First-principles data

Formula	Symmetry	Theory	Calculated band gap [eV]
Al2CO	I-42d, no. 122	HSE06	2.82